Calculated properties

| crystal | system | method | remark | quadrupole coupling C_Q of ¹¹⁵In [MHz] |
|---|---|---|---|---|
| amorphous form of InGaZnO4 | In atom (bonded to 6 O; 3.50 Å from the defect) at interstitial H (charge -1; as H on metal; nearest metals Zn at 1.6 Å, Zn at 1.8 Å, Ga at 2.6 Å, Zn at 2.7 Å and In at 3.2 Å) | HSE06 on r2SCAN geometries | such values missed their lab check, which had only other elements; a learned potential made the glass; usually not the lowest form at this charge | -126 |